DFT results

Formula	Space group	System	Theory	Remark	Result
beta-gallium oxide	C2/m	missing gallium atom, Ga site with O coordination number 4 and average bond distance 1.84 Å, supercell moment 1 μB for charge -2, 0 μB for charge -3, metastable atomic arrangement for charge -3	DFT-r2SCAN	one charge is never the lowest (negative U); the host also self-traps holes; such barriers missed their lab check, and real ones can be far lower	Marcus capture barrier (hole capture at charge -3) 0.06 eV
MoP (molybdenum phosphide)	P$\bar{6}$m2	free-standing 4.93 nm thick (0001) film, atomic layers: 31, termination: Mo on both faces	PBEsol on rescaled r2SCAN geometries	not checked against measurements	excess energy over the bulk crystal (0 K, surplus atoms referred to Mo metal) 0.126 eV/atom; excess energy per nominal surface area (0 K, surplus atoms referred to Mo metal) 3.49 J/m²
(101)-oriented α-cristobalite SiO$_{2}$ with a single-silanol surface concentration of 4.9 × 10¹⁴ cm⁻²	-	Si atom (in C2H8NSi; bonded to 2 H and N, and to O of the surface) of the adsorbed product of the step O-SiH(NMe2)2* → O-SiH2(NMe2)* + MeN=CH2 (earlier: SiH(NMe2)3 binds at O-H and loses NMe2 as HNMe2), adsorbed at a surface density of 0.61 × 10¹⁴ per cm²	PBEsol ΔSCF on r2SCAN+rVV10 geometries	its lab check passed, but had no case like this; the product may have lower forms	core-level Si 2p3/2 binding energy (from the vacuum level of the adsorbate-free surface, calibrated to one measured line) 107.44 eV; core-level Si 2p3/2 binding-energy shift (relative to the substrate's own line) -0.96 eV
otherwise hydrogen-terminated Si(110) surface	-	reaction SiH2Cl2(g) → SiH2Cl* + Cl* (dissociative adsorption) at two top atoms that surface each other across a trough (bare Si and bare Si), lateral cell area of 1.25 nm²	HSE06-D3(BJ)//r2SCAN+rVV10	r2SCAN+rVV10 missed its lab check on barriers; a lower path may exist	activation barrier (from the adsorbed state) 0.35 eV; transition-state energy (relative to the separated reactants) -0.09 eV; reverse barrier 2.46 eV; overall barrier (largest rise from any state to a later one) 0.35 eV
AlH2Cp adsorbed on Al-terminated Al3Ti(110)	-	-	RPBE//rev-vdW-DF2	the same calculation in rev-vdW-DF2 missed its lab check	formation energy (against AlH2Cp(g)) -1.33 eV; formation energy (against Al(s), CH4(g) and H2(g)) 5.83 eV
4H-silicon carbide	-	molybdenum atom occupying a silicon lattice site, 4H polytype, quasi-cubic Si site, charge q = 0, spin moment 2 μ$_{B}$, isotropic average	PBEsol (partly with r2SCAN force constants) + T-matrix and Boltzmann transport	the same calculation in r2SCAN missed its lab check; leaves out scattering by the defect's spin or reorientation; from a small supercell, whose images affect the defect strongly	lattice thermal conductivity at 300 K (1e17 defects/cm³) 420 W/(m K); lattice thermal conductivity at 300 K (1e18 defects/cm³) 390 W/(m K); lattice thermal conductivity at 300 K (1e19 defects/cm³) 298 W/(m K); lattice thermal conductivity at 300 K (1e20 defects/cm³) 157 W/(m K)
amorphous InGaZnO_x (In/Ga/Zn molar ratio 1/1/2)	-	O atom (bonded to 1 Ga and 2 Zn; 2.93 Å from the defect) at an O vacancy holding one H (charge -1; as H on metal; the missing O was bonded to 2 Ga and 1 Zn; nearest metals In at 1.8 Å, Zn at 2.1 Å, Ga at 2.7 Å, In at 3.0 Å and Ga at 3.1 Å)	DFT-r2SCAN	such values missed their lab check; a learned potential made the glass; it may ionize in a larger cell; metals trap two of the electrons, and in HSE06 such forms are almost never as stable as charge +1; the sign means little, as η is near 1	quadrupole coupling C_Q of ¹⁷O -4.23 MHz; field-gradient asymmetry η 0.94
amorphous Al2O3 with 7.2 OH per nm²	-	bis(cyclopentadienyl)dihydridomolybdenum adsorbed on a full inhibitor layer of acetylacetone (enol) (bound by Hacac + OH* → C5H7O2* + H2O; 3.6 per nm²), 1.11 nm² cell	transition-state theory on optB88-vdW//r2SCAN+rVV10	not checked against measurements; one patch of a glass that a learned potential made; the slab has a lower form; with estimated vibrations	Arrhenius activation energy of molecular desorption (250 °C) 0.69 eV; log10 of the rate constant of molecular desorption in s⁻¹ (150 °C) 8.8; log10 of the rate constant of molecular desorption in s⁻¹ (250 °C) 10.4; log10 of the rate constant of molecular desorption in s⁻¹ (350 °C) 11.4
wurtzite ZnO	P63mc	Na on Zn's site next to S on O's site, charge +3, atom: O with 1 S at 1.63 Å, 2 Zn at 2.13 to 2.15 Å and 1 Na at 2.29 Å, 1.5 Å from the defect	HSE06 ΔSCF on r2SCAN geometries	such values missed their lab check	core-level O 1s binding-energy shift (relative to the perfect crystal) 2.85 eV
tetragonal magnesium fluoride	-	tungsten atom occupying a magnesium lattice site	DD-RSH-CAM	-	emission width at 300 K (electron capture at charge +2) 0.93 eV
gas-phase dissociative ionization e⁻ + TaF5(thf) → TaF4(thf) + F⁺ + 2 e⁻	-	thf: tetrahydrofuran	r2SCAN-D4//ωB97X-D3(BJ)	not checked against measurements	thermochemical threshold energy at 0 K 23.98 eV
insertion AlF$_{3}$(g) + SiCl$_{2}$(g) → Al(SiCl$_{2}$F)F$_{2}$(g)	-	-	ωB97X-D3(BJ)	-	Hirshfeld charge on the Al in the product 0.65 e; Hirshfeld charge on the Si in the product 0.30 e
elementary step CH$_{3}$CH$_{2}$CH$_{2}$CH* + * → CH$_{3}$CH$_{2}$CH$_{2}$C* + H* on θ-CuAl$_{2}$(001) with Al termination	-	-	harmonic transition-state theory on rev-vdW-DF2	this method missed its lab check on barriers; the surface itself rearranges	log10 of the forward rate constant in s⁻¹ (200 °C) 0.5; log10 of the forward rate constant in s⁻¹ (300 °C) 2.7; log10 of the forward rate constant in s⁻¹ (400 °C) 4.4; log10 of the backward rate constant in s⁻¹ (300 °C, per site at unit coverages) 5.0
H_i defect in amorphous In-Zn oxide, cation ratio In:Zn = 1:3	-	charge state -1, H–Zn bond lengths 1.55, 1.83 and 2.13 Å, nearest H–O distance 2.14 Å	DFT-r2SCAN	a learned potential made the glass; this method's wavenumbers just missed their lab check	highest harmonic wavenumber of H 1946 cm-1; Bader charge of H -0.43 e
gas-phase reaction B(OiPr)3 → B(OH)(OiPr)2 + propene	-	-	r2SCAN-D4//PBE0-D3(BJ)	not checked against measurements	activation enthalpy at 298 K (one step) 237.3 kJ/mol
O-site vacancy in amorphous quaternary In–Ga–Zn–O, In:Ga:Zn = 4:2:3	-	168-atom supercell, sample 6	HSE06 (relaxed in HSE06) + transition-state theory with r2SCAN prefactors	a learned potential made the glass; not checked against measurements; corrected for the glass's own relaxation	log10 of the defect's diffusivity in cm²/s (charge +2, at 100 °C) -17.4; log10 of the defect's diffusivity in cm²/s (charge +2, at 200 °C) -13.8; log10 of the defect's diffusivity in cm²/s (charge +2, at 300 °C) -11.6; log10 of the defect's diffusivity in cm²/s (charge +2, at 400 °C) -10.1
α-AlF$_{3}$(01$\bar{1}$2) plus one AlF$_{3}$ unit	-	reaction Al* + 3 F* + HI(g) → AlF2I(g) + HF(g) at the added Al atom (originally bonded to 5 F), A = 1.92 nm² per surface cell	HSE06-D3(BJ)//r2SCAN+rVV10	r2SCAN+rVV10 missed its lab check on which materials etch	overall reaction energy per atom removed 3.41 eV
OH⁻ formation from gaseous La(OH)$_{2}$ by electron-induced ion-pair dissociation, leaving La(OH)⁺	-	-	r2SCAN-D4//ωB97X-D3(BJ)	not checked against measurements	thermochemical threshold energy at 0 K 8.83 eV
the gas-phase ion-pair formation e⁻ + BMeI → BMe⁺ + I⁻ + e⁻	-	-	r2SCAN-D4//ωB97X-D3(BJ)	not checked against measurements	thermochemical threshold energy at 0 K 8.28 eV
the gas-phase dissociative ionization e⁻ + GaH(PH3) → Ga(PH3) + H⁺ + 2 e⁻	-	-	r2SCAN-D4//ωB97X-D3(BJ)	not checked against measurements	thermochemical threshold energy at 0 K 16.29 eV
gas-phase dissociative electron attachment e⁻ + RhCp(CO)(SMe2) → RhCp(SMe2)⁻ + CO	-	-	r2SCAN-D4//ωB97X-D3(BJ)	not checked against measurements	thermochemical threshold energy at 0 K 1.89 eV
SiH2CH3 adsorbed on Si-terminated IrSi(011) (axes b < a < c)	-	-	rev-vdW-DF2	-	shortest bond from adsorbate Si to surface Ir 2.37 Å; shortest bond from adsorbate H to surface Ir 1.71 Å; C-H bond length within the adsorbate 1.10 Å; C-Si bond length within the adsorbate 1.88 Å; longest Si-H bond length within the adsorbate 1.81 Å
AlN (aluminum nitride)	-	germanium atom occupying an aluminum lattice site, M$_{tot}$ = 0 μ_B at q = +1, M$_{tot}$ = 1 μ_B at q = 0	DD-r2SCAN	one charge is never the lowest (negative U); such values missed their lab check	vertical photoionization energy (electron release from charge 0) 2.53 eV; vertical emission energy if radiative (hole capture at charge 0) 4.11 eV
Si dangling bond bonded to two O atoms and one Si atom near the interface between SiO$_{2}$ and Si(001) in model 2	-	in the amorphous SiO$_{2}$, 0.9 Å away from interface 1	DFT-HSE06	one site in one model	net spin moment (charge state 0) 1 μB; length of the Si atom's shortest bond, to O (charge state 0) 1.636 Å; intrinsic atomic orbital (IAO) charge of the Si atom (charge state 0) 1.01 e; largest Hirshfeld spin of one atom, on Si (charge state 0) 0.51 μB
bixbyite indium oxide	Ia$\bar{3}$	silver atom occupying an indium lattice site, 24d site, 6 oxygen neighbours, average distance 2.19 Å, growth conditions that minimize the formation energy, with silver at 0 eV and indium at -2.98 eV relative to the pure elements	r2SCAN with HSE06 band edges	not checked against measurements	formation energy with Fermi level at valence band top (charge +2) 0.45 eV; formation energy with Fermi level at valence band top (charge +1) 0.91 eV; formation energy with Fermi level at valence band top (charge 0) 2.08 eV; formation energy with Fermi level at valence band top (charge -1) 4.30 eV; formation energy with Fermi level at valence band top (charge -2) 7.67 eV; formation energy with Fermi level in mid gap 2.08 eV
reaction between adsorbed cyclo[C(C(CH$_{3}$)$_{2}$)CH(O)CHC(CH$_{2}$)CHCH] and adsorbed O that yields adsorbed cyclo[C(C(CH$_{2}$)(CH$_{3}$))CH(O)CHC(CH$_{2}$)CHCH] and OH on Ru(0001)	-	-	optB88-vdW//rev-vdW-DF2	not checked against measurements	reaction energy (each species adsorbed separately) 0.05 eV
bare Co(0001)	-	C atom (in C2H5; bonded to 3 H and C) of reacted GaEt3 (split into C4H10Ga (on Co) and C2H5 (on Co)), coverage 1.19 per nm²	r2SCAN ΔSCF on r2SCAN+rVV10 geometries	not checked against measurements; other products may be lower	core-level C 1s binding-energy shift (relative to C bonded to 3 H and C in gaseous GaEt3, after adding the adsorbate-free surface's work function) -0.88 eV; initial-state part of the C 1s shift (relative to C bonded to 3 H and C in gaseous GaEt3, after adding the adsorbate-free surface's work function) 1.46 eV; final-state (screening) part of the C 1s shift (relative to C bonded to 3 H and C in gaseous GaEt3, after adding the adsorbate-free surface's work function) -2.34 eV
the gas-phase dissociative ionization e⁻ + AlMe(OH)2 → Al(OH)2 + CH3⁺ + 2 e⁻	-	-	PBE0-D3(BJ)//ωB97X-D3(BJ)	not checked against measurements	thermochemical threshold energy at 0 K 13.44 eV
dissociation of adsorbed SiHCl$_{2}$ into adsorbed SiHCl and Cl on Ni(111)	-	-	optB88-vdW//rev-vdW-DF2	not checked against measurements	reaction energy (each species adsorbed separately) -0.51 eV
polar orthorhombic (Pca21) Hf0.5Zr0.5O2	-	(001) film at -2% biaxial strain, one quasi-random Hf16Zr16O64 cell, lowest unconstrained path found for polarization reversal in 32 formula units	r2SCAN+rVV10	-	volume per cation site (at the transition state) 32.70 Å³; calculated band gap (at the transition state) 4.60 eV
gas-phase reaction InCl2(SMe) → InCl2 + SMe	-	-	PBE0-D3(BJ)	-	In-S distance to the leaving ligand in the reactant 2.350 Å; total Wiberg-Mayer bond order to the leaving ligand 1.05; relaxed force constant of the bond that breaks 203 N/m; Bader charge on the leaving ligand in the reactant -0.33 e; electronic dissociation energy to unrelaxed fragments 277 kJ/mol
tetragonal (P42/nmc) phase of Hf$_{0.5}$Zr$_{0.5}$O$_{2}$ with cation-site Y on 6.25% of cation sites and anion-site F on 3.12% of anion sites	-	fully relaxed, single Hf$_{15}$Zr$_{15}$Y$_{2}$O$_{62}$F$_{2}$ SQS	r2SCAN+rVV10	-	mean Bader charge of Y 2.27 e; mean Bader charge of Hf 2.73 e; mean Bader charge of Zr 2.70 e; mean Bader charge of O -1.36 e; mean Bader charge of F -0.81 e